DFT results

Within HSE, a (11-20) slab of CuPt-ordered In2PAs (6.3 Å slab) is found to have a calculated lowest direct band-gap energy E_dir of 1.403 eV.
Within GGA-PBE, a (10-10) slab of TiZr2N3 (space group P-3m1) (8.3 Å slab) is found to have a D(E) averaged from about 0.2 eV below to about 0.2 eV above EF of 0.562 states/eV per atom.
Within GGA-PBE, Nb substituting for Mo (Nb_{Mo}) (site 3 of 3) in Ti3Mo3Al2C4 (space group P3m1) (1-in-12 replacement) is found to have a D(E) averaged from about 0.4 eV below to about 0.4 eV above EF of 0.416 states/eV per atom.
Ni2GeSi (space group P2_1/m) was studied in MACE-MPA-0 (machine-learned potential), where its volume equals 12.9 Å3/atom.
Within GGA-PBEsol, a neutral Cu antisite on the Pt site (Cu_{Pt}) in PtCuAl2 (space group P4/mmm) (32-atom simulation cell, with respect to the elemental phases) is found to have an E_form of 1.66 eV.
Within HSE06@PBE, MgCdS2 (space group P3m1) is found to have a calculated max. energy gap near EF of 3.177 eV and a calculated HOMO-LUMO gap of 3.177 eV.
A (001) slab of B20 ruthenium monosilicide (4.7 Å slab) was studied in GGA-PBE, where its vacuum work function equals 4.57 eV.
A (0001) slab of WRh3 (space group P6_3/mmc) (8.7 Å slab) was studied in MACE-MPA-0 (machine-learned potential), where its surface energy σ equals 2.23 J m⁻².
Within GGA-PBEsol, a neutral N-site vacancy (V_{N}) in Ti2AlN MAX phase (32-atom supercell) is found to have an average outward relaxation of the first-neighbor shell around the defect of 0.055 Å and a largest displacement magnitude among host-lattice atoms of 0.056 Å.
Within PBE+D4, a neutral As self-interstitial (As_{i}) in wurtzite aluminum arsenide (space group P6_3mc) (36-atom simulation cell, Al-rich chemical potentials) (remark: doubtful: it includes the strain energy of another functional's geometry) is found to have an E_form of 3.72 eV.
Within r²SCAN, pyrite-type rhodium diselenide (space group Pa-3) is found to have a D(E) averaged from about 0.4 eV below to about 0.4 eV above EF of 0.669 states/eV per atom.
A neutral O-site vacancy (V_{O}) (next to 1 Cd and 3 In) in MgCdIn4O8 (space group F-43m) (28-atom supercell) was studied in GGA-PBEsol, where its average outward relaxation of the first-neighbor shell around the defect equals -0.121 Å and its largest displacement magnitude among host-lattice atoms equals 0.417 Å.
Within optB86b-vdW, a neutral Ti-site vacancy (V_{Ti}) in a sheet of HfTiS4 (36-atom supercell) is found to have a vacuum work function of 6.56 eV.
A (110) slab of zinc-blende indium nitride (8.9 Å slab) was studied in GGA-PBE, where its ionization potential equals 5.16 eV.
Within EAM (force field), a (10-10) slab of C14 zirconium dialuminide (9.1 Å slab) is found to have a surface energy σ of 1.16 J m⁻².
La2Pd4CdPb (space group P-3m1) was studied in PET-MAD-S 1.6 (machine-learned potential), where its isotropic shear modulus μ (Hill approximation) equals 25.45 GPa, its modulus of elasticity (Hill average) equals 69.09 GPa, its elastic modulus C11 equals 120.6 GPa, its elastic modulus C12 equals 70.56 GPa, its elastic modulus C13 equals 60.47 GPa and its elastic modulus C33 equals 106.4 GPa.
Within GGA-PBE, N substituting for C (N_{C}) in Ge7C (space group P-43m) (1-in-4 replacement) is found to have a D(E) averaged from about 0.4 eV below to about 0.4 eV above EF of 0.134 states/eV per atom.
Within AM05, Zn substituting for Al (Zn_{Al}) in RuCuAl (space group F-43m) (1-in-8 replacement) (remark: doubtful: it includes the strain energy of another functional's geometry) is found to have a substitution energy E_sub of 0.98 eV.
Within SCAN, a (111) slab of diamond cubic silicon (H-passivated thin film, t = 18.8 Å) is found to have an E_vac − E_CBM of 3.83 eV.
Tl4Se3S (space group Fmm2) was studied in LAK, where its calculated band gap Eg equals 0.69 eV.
A (110) slab of PtAl (space group P4/mmm) (13.7 Å slab) was studied in AM05, where its D(E) averaged from about 0.2 eV below to about 0.2 eV above EF equals 0.333 states/eV per atom.
HfTaPtSe6 (space group Cm) was studied in PBE+D3(BJ), where its unit-cell parameter a equals 18.44 Å, its b equals 3.635 Å, its cell length c equals 5.985 Å, its volumetric mass density equals 8.515 g/cm³, its mean nearest-neighbour distance equals 2.550 Å and its β angle of the conventional unit cell equals 90.15 deg.
The (110) surface of CrFeCoSi (space group F-43m) (4.0 Å film) was studied in revPBE, where its magnetization M equals 1.63 Bohr magnetons per atom.
Cu substituting for Pt (Cu_{Pt}) in MnFe3Pt2Ni2 (space group Pmmm) (1-in-8 replacement) was studied in GGA-PBEsol, where its unit-cell parameter a equals 3.546 Å, its b equals 3.701 Å, its cell length c equals 7.433 Å, its average nearest-neighbor distance at the 12-coordinate dopant site equals 2.546 Å and its volumetric strain based on volume per atom equals -1.349 %.
Within PET-OMat-S (machine-learned potential), Ge substituting for Al (Ge_{Al}) (site 1 of 3) in LuAl3O6 (space group R3) (1-in-12 replacement) is found to have a substitution energy E_sub of 5.06 eV.
Br substituting for Te (Br_{Te}) in a sheet of Sb2Se2Te (1-in-7 replacement) was studied in GGA-PBE, where its vacuum work function equals 4.45 eV.
Ba substituting for La (Ba_{La}) (site 2 of 2) in LiLa4AuO8 (space group Cmmm) (1-in-8 replacement) was studied in PBEsol+D3, where its calculated max. energy gap near EF equals 1.584 eV and its calculated HOMO-LUMO gap equals 0.000 eV.
Within HSE06@PBE, the (001) surface of InGaAlN3 (space group P21) (4.9 Å film) is found to have an ionization potential of 6.68 eV.
Within GGA-PBE, neutral H in an interstitial position (H_{i}) in TiNbCo4 (space group F-43m) (24-atom supercell) is found to have a D(E) averaged from about 0.4 eV below to about 0.4 eV above EF of 1.446 states/eV per atom, a spin polarization ratio near the Fermi energy of -12.30 % and a largest local magnetic moment (spin contribution) of 0.491 μ_B.
Within GGA-PBEsol, TiSiO4 (titanium orthosilicate) (space group Imm2) is found to have a volume of 21.1 Å3/atom.
A neutral Ge interstitial in SiGe (space group Iba2) (32-atom cell) was studied in GGA-PBEsol, where its largest displacement magnitude among host-lattice atoms equals 0.912 Å.
Cd substituting for Al (Cd_{Al}) (site 1 of 3) in GaAl3N4 (space group Pm) (1-in-12 replacement) was studied in r2SCAN+D4, where its total spin magnetic moment of the cell equals 1 μ_B and its largest local magnetic moment (spin contribution) equals 0.402 μ_B.